## Zr3CN2 [No. 71]
DFT (r2SCAN) results
atomic volume: 12.4 A^3/atom